Computed values

Si dangling bond (backed by two N and one O) with added F near the interface of Si4O5N2 on Si(001), d_int = 4.1 Å (in a-Si4O5N2, from interface #1)
functional: HISS
remark: one site in one model; shallow levels aren't counted; a lower structure may be missing
stable charge across the gap of Si: 0.00 e

substitutional N on the Si site with added H near the SiO2/Si(001) interface, at a depth of 2.8 Å in the Si from interface 1
functional: HISS
remark: one site in one model; shallow levels aren't counted
stable charge across the gap of Si: 0.00 e

N DB (two Si backbonds) + H near the Si3N4/Si(001) interface, at a depth of 0.1 Å in the Si from interface 2
functional: HISS
remark: one site in one model; shallow levels aren't counted; a lower structure may be missing
stable charge across the gap of Si: 0.00 e

Si(110) with a SiO2 interlayer beneath HfO2, Si dangling bond (backed by three Si, a centre of the Pb family) near the interface, d = 0.9 Å into Si, interface 4: lower Si(110)/SiO2
functional: r2SCAN meta-GGA
remark: one site in one model; shallow levels aren't counted
stable charge across the gap of Si: 0.00 e